Computed values

r2SCAN meta-GGA run on A-type lanthanum oxide, substitutional N on the O site adjacent to substitutional Si on the La site, charge +2, at a 4-fold site of O, C1 symmetry, local vibrational mode: the highest of 5, shared by the defect's N and Si finished: kinetic energy distribution (KED) fraction for the Si atom in the defect = 0.40, mode kinetic energy fraction on O at 1.65 Å from the defect's Si = 0.36, kinetic energy distribution (KED) fraction for the N atom in the defect = 0.12, mode kinetic energy fraction on O at 1.66 Å from the defect's Si = 0.06, mode kinetic energy fraction on O at 1.53 Å from the defect's N = 0.04, tilt of the defect Si atom's oscillation direction away from the c-axis = 83 degrees
r2SCAN meta-GGA run on silicon (Si), substitutional B impurity adjacent to the Mn interstitial, charge 0, Cs but nearly C3v symmetry, local vibrational mode: the 3rd highest of 3 (remark: less sure, as it changed much in a smaller cell) finished: kinetic energy distribution (KED) fraction for the B atom in the defect = 0.50, higher of the kinetic energy distribution (KED) fractions for the 2 silicon atoms 2.15 Å from the defect's boron = 0.09, kinetic energy fraction of the mode localized on the smaller contributor of the 2 Si neighbors at 2.15 Å from the defect B = 0.09, mode KE fraction on one Si (2.13 Å from defect B) = 0.03, angle of the mode eigenvector to a ⟨110⟩ axis at the defect's boron atom = 2 degrees
r2SCAN meta-GGA run on indium phosphide (InP), substitutional Mg on the In site adjacent to a P-on-In antisite, charge -1, C1 symmetry, local vibrational mode: the 3rd highest of 14 found about its light atoms (remark: further local modes may be missing) finished: kinetic energy distribution (KED) fraction for the Mg atom in the defect = 0.43, higher of the kinetic energy distribution (KED) fractions for the 2 phosphorus atoms 2.51 Å from the defect's magnesium = 0.27, kinetic energy fraction of the mode localized on the smaller contributor of the 2 P neighbors at 2.51 Å from the defect Mg = 0.19, angle of the mode eigenvector to a ⟨110⟩ axis at the defect's magnesium atom = 4 degrees
r2SCAN meta-GGA run on cubic yttrium oxide (space group Ia-3), substitutional Si on the Y site adjacent to substitutional Si on the Y site, charge +2, C1 symmetry, local vibrational mode: the 2nd highest of 8 finished: kinetic energy distribution (KED) fraction for the more strongly contributing of 2 O atoms located 1.66 Å from the defect Si = 0.34, E_kin(atom)/E_kin(mode) for the other of the two Si atoms in the defect = 0.34, fraction of the mode's kinetic energy on an O atom 1.66 Å from the defect's Si (smaller fraction of 2 such atoms) = 0.17, KE(Si)/KE(mode) for one of the defect's two Si atoms = 0.09, mode kinetic energy fraction on O at 1.69 Å from the defect's Si = 0.04, angle between ⟨110⟩ and the displacement of the other of the two Si atoms in the defect = 20 degrees
r2SCAN meta-GGA run on bixbyite In2O3 (space group Ia-3), Zr on In's site next to interstitial O, charge -1, C1 symmetry, local vibrational mode: the 4th highest of 5, mostly of atoms other than the defect's O (remark: may lie within the host's longitudinal optical band) finished: fractional contribution to the kinetic energy of the mode from one oxygen atom located 2.58 Å from the defect oxygen = 0.12, fractional contribution to the kinetic energy of the mode from one oxygen atom located 2.46 Å from the defect oxygen = 0.11, squared amplitude of the normalized mass-weighted eigenvector on a nearby O atom (larger value of 2 such atoms) = 0.09, kinetic energy distribution (KED) fraction for the O atom in the defect = 0.09, fraction of the mode's kinetic energy on a nearby O atom (smaller contribution of 2 such atoms) = 0.06, fractional contribution to the kinetic energy of the mode from one oxygen atom located 2.50 Å from the defect oxygen = 0.06
r2SCAN meta-GGA run on gallium nitride (GaN), substitutional B on the Ga site adjacent to substitutional In on the Ga site, charge +1, C1 symmetry, local vibrational mode: the 8th highest of 9, in a phonon gap finished: mode kinetic energy fraction on N at 1.55 Å from the defect's B = 0.24, mode kinetic energy fraction on N at 1.51 Å from the defect's B = 0.22, kinetic energy distribution (KED) fraction for the B atom in the defect = 0.18, mode kinetic energy fraction on N at 1.52 Å from the defect's B = 0.18
r2SCAN meta-GGA run on sphalerite (zinc sulfide), substitutional Al on the Zn site adjacent to a Zn vacancy, charge -1, Cs symmetry, local vibrational mode: the 2nd highest of 5 found about its light atoms (remark: the defect has a further local mode, which wasn't calculated) finished: kinetic energy distribution (KED) fraction for the Al atom in the defect = 0.57, kinetic energy distribution (KED) fraction for the more strongly contributing of 2 S atoms located 2.29 Å from the defect Al = 0.20, fraction of the mode's kinetic energy on an S atom 2.29 Å from the defect's Al (smaller fraction of 2 such atoms) = 0.16, angle of the mode eigenvector to a ⟨110⟩ axis at the defect's aluminum atom = 4 degrees
r2SCAN meta-GGA run on gallium arsenide (GaAs), substitutional Mg on the Ga site adjacent to substitutional S on the As site, charge 0, C3v symmetry, local vibrational mode: the 2nd highest of 2, 2-fold degenerate finished: kinetic energy distribution (KED) fraction for the Mg atom in the defect = 0.74, proportion of the vibrational mode's kinetic energy carried by an As neighbour 2.54 Å away from the Mg of the defect (greatest share of 3 such neighbours) = 0.08, KE(As)/KE(mode) for As at 2.54 Å from defect Mg (2nd highest ratio of 3 such atoms) = 0.08, proportion of the vibrational mode's kinetic energy carried by an As neighbour 2.54 Å away from the Mg of the defect (3rd greatest share of 3 such neighbours) = 0.08
r2SCAN meta-GGA run on anatase titanium dioxide (space group I41/amd), O vacancy adjacent to the H interstitial, charge +1, C2v symmetry, local vibrational mode: the highest of 2 (remark: the H fills the vacancy) finished: kinetic energy distribution (KED) fraction for the H atom in the defect = 0.95, tilt of the defect H atom's oscillation direction away from the c-axis = 89 degrees
r2SCAN meta-GGA run on β-silicon nitride, substitutional Mg on the Si site adjacent to a Si-on-N antisite, charge -1, C1 symmetry, local vibrational mode: the 2nd highest of 6, mostly of atoms other than the defect's Mg (remark: the structure may be metastable in r2SCAN) finished: kinetic energy distribution (KED) fraction for the more strongly contributing of 2 N atoms located 1.92 Å from the defect Mg = 0.62, squared amplitude of the normalized mass-weighted eigenvector on a nearby Si atom (larger value of 2 such atoms) = 0.09, fraction of the mode's kinetic energy on an N atom 1.92 Å from the defect's Mg (smaller fraction of 2 such atoms) = 0.08, fraction of the mode's kinetic energy on a nearby Si atom (smaller contribution of 2 such atoms) = 0.06, mode kinetic energy fraction on N at 1.94 Å from the defect's Mg = 0.04
r2SCAN meta-GGA run on zinc telluride (ZnTe), substitutional Cl on the Te site adjacent to substitutional P on the Te site, charge 0, Cs symmetry, local vibrational mode: the 5th highest of 9, mostly of atoms other than the defect's P and Cl, in a phonon gap finished: higher of the kinetic energy distribution (KED) fractions for the 2 zinc atoms 2.33 Å from the defect's phosphorus = 0.17, kinetic energy fraction of the mode localized on the smaller contributor of the 2 Zn neighbors at 2.33 Å from the defect P = 0.15, mode KE fraction on one Zn (2.34 Å from defect P) = 0.12, mode KE fraction on one Zn (2.28 Å from defect P) = 0.05
r2SCAN meta-GGA run on 2H-molybdenum disulfide (space group P63/mmc), substitutional O on the S site adjacent to the H interstitial, 2H polytype, at the measured lattice, charge 0, Cs symmetry, local vibrational mode: the 4th highest of 4 (remark: may lie within the host's longitudinal optical band) finished: kinetic energy distribution (KED) fraction for the O atom in the defect = 0.63, higher of the kinetic energy distribution (KED) fractions for the 2 molybdenum atoms 2.15 Å from the defect's oxygen = 0.08, kinetic energy fraction of the mode localized on the smaller contributor of the 2 Mo neighbors at 2.15 Å from the defect O = 0.08, kinetic energy distribution (KED) fraction for the H atom in the defect = 0.03, tilt of the defect O atom's oscillation direction away from the c-axis = 24 degrees
r2SCAN meta-GGA run on gallium phosphide (GaP), substitutional Mg on the Ga site adjacent to substitutional Si on the Ga site, charge 0, Cs symmetry, local vibrational mode: the highest of 4 found about its light atoms, mainly a stretch of P-Si finished: kinetic energy distribution (KED) fraction for the Si atom in the defect = 0.57, mode KE fraction on one P (2.24 Å from defect Si) = 0.30, mode KE fraction on one P (2.28 Å from defect Si) = 0.07, angle of the mode eigenvector to a ⟨111⟩ axis at the defect's silicon atom = 11 degrees
r2SCAN meta-GGA run on zinc oxide (ZnO), substitutional Cu on the Zn site adjacent to substitutional S on the O site, charge +2, C1 symmetry, local vibrational mode: the highest of 3 found about its light atoms, mainly a stretch of O-S finished: mode kinetic energy fraction on O at 1.66 Å from the defect's S = 0.66, kinetic energy distribution (KED) fraction for the S atom in the defect = 0.30, tilt of the defect S atom's oscillation direction away from the c-axis = 84 degrees
r2SCAN meta-GGA run on diamond (carbon), substitutional Sn impurity adjacent to a C interstitial, charge +1, Cs symmetry, local vibrational mode: the highest of 4 found about its light atoms (remark: the defect has a further local mode, which wasn't calculated) finished: kinetic energy distribution (KED) fraction for the C atom in the defect = 0.60, fraction of the mode's kinetic energy on one C atom 1.31 Å from the defect C atom = 0.23, fraction of the mode's kinetic energy on one C atom 1.34 Å from the defect C atom = 0.15, angle of the mode eigenvector to a ⟨111⟩ axis at the defect's carbon atom = 7 degrees
r2SCAN meta-GGA run on 4H-SiC (space group P63mc), Mg on Si's site next to P on Si's site, 4H polytype, charge -1, C1 symmetry, local vibrational mode: the highest of 2, mostly of atoms other than the defect's P (remark: may lie within the host's longitudinal optical band) finished: mode KE fraction on one C (1.74 Å from defect P) = 0.34, squared amplitude of the normalized mass-weighted eigenvector on a nearby C atom (larger value of 2 such atoms) = 0.15, fraction of the mode's kinetic energy on a nearby C atom (smaller contribution of 2 such atoms) = 0.07, kinetic energy distribution (KED) fraction for the P atom in the defect = 0.06
r2SCAN meta-GGA run on ferroelectric orthorhombic hafnium oxide, substitutional Zr on the Hf site adjacent to the H interstitial, charge -1, C1 symmetry, local vibrational mode: the highest of 3 finished: kinetic energy distribution (KED) fraction for the H atom in the defect = 0.98
r2SCAN meta-GGA run on cubic boron arsenide (space group F-43m), substitutional Be on the B site adjacent to the H interstitial, charge 0, Cs symmetry, local vibrational mode: the 5th highest of 5, in a phonon gap finished: kinetic energy distribution (KED) fraction for the Be atom in the defect = 0.62, mode kinetic energy fraction on As at 2.19 Å from the defect's Be = 0.10, kinetic energy distribution (KED) fraction for the more strongly contributing of 2 As atoms located 2.10 Å from the defect Be = 0.05, fraction of the mode's kinetic energy on an As atom 2.10 Å from the defect's Be (smaller fraction of 2 such atoms) = 0.05, mode kinetic energy fraction on As at 1.65 Å from the defect's H = 0.04, kinetic energy distribution (KED) fraction for the H atom in the defect = 0.04
r2SCAN meta-GGA run on magnesium oxide (MgO), substitutional Al on the Mg site adjacent to the H interstitial, charge 0, Cs symmetry, local vibrational mode: the 4th highest of 4, mainly a stretch of O-Al (remark: may lie within the host's longitudinal optical band) finished: mode kinetic energy fraction on O at 1.79 Å from the defect's Al = 0.29, kinetic energy distribution (KED) fraction for the Al atom in the defect = 0.25, mode kinetic energy fraction on O at 2.15 Å from the defect's H = 0.03, angle of the mode eigenvector to a ⟨100⟩ axis at the defect's aluminum atom = 4 degrees
r2SCAN meta-GGA run on 2H-tungsten diselenide, substitutional Mo on the W site adjacent to substitutional P on the Se site, 2H polytype, at the measured lattice, charge 0, Cs symmetry, local vibrational mode: the highest of 3, mainly a stretch of Mo-P finished: kinetic energy distribution (KED) fraction for the P atom in the defect = 0.70, mode KE fraction on one Mo (2.40 Å from defect P) = 0.24, tilt of the defect P atom's oscillation direction away from the c-axis = 37 degrees
r2SCAN meta-GGA run on CuAu-I ordered InGaAs2 (space group P-4m2), Si on In's site next to Zn on Ga's site, In and Ga in alternate (001) planes (the real alloy is mostly random), charge 0, C1 symmetry, local vibrational mode: the 2nd highest of 3 finished: kinetic energy distribution (KED) fraction for the Si atom in the defect = 0.82, mode kinetic energy fraction on As at 2.43 Å from the defect's Si = 0.07, mode kinetic energy fraction on As at 2.42 Å from the defect's Si = 0.06, tilt of the defect Si atom's oscillation direction away from the c-axis = 71 degrees
r2SCAN meta-GGA run on hafnium silicate (HfSiO4) (space group I41/amd), substitutional Ti on the Hf site adjacent to the H interstitial, charge 0, C1 symmetry, local vibrational mode: the 3rd highest of 3, a bend or wag of H across its bond to O, in a phonon gap finished: kinetic energy distribution (KED) fraction for the H atom in the defect = 0.63, mode kinetic energy fraction on O at 0.98 Å from the defect's H = 0.15, fractional contribution to the mode kinetic energy from a Si atom in the neighbourhood of the defect = 0.08, tilt of the defect H atom's oscillation direction away from the c-axis = 29 degrees
r2SCAN meta-GGA run on monoclinic ZrO2 (space group P21/c), La on Zr's site next to Si on Zr's site, charge -1, C1 symmetry, local vibrational mode: the highest of 3, mainly a stretch of O-Si finished: mode kinetic energy fraction on O at 1.62 Å from the defect's Si = 0.71, kinetic energy distribution (KED) fraction for the Si atom in the defect = 0.19, mode kinetic energy fraction on O at 1.67 Å from the defect's Si = 0.04
r2SCAN meta-GGA run on tetragonal germanium dioxide, substitutional F on the O site adjacent to substitutional N on the O site, charge 0, C2v symmetry, local vibrational mode: the highest of 2 (remark: may lie within the host's longitudinal optical band) finished: kinetic energy distribution (KED) fraction for the N atom in the defect = 0.82, tilt of the defect N atom's oscillation direction away from the c-axis = 90 degrees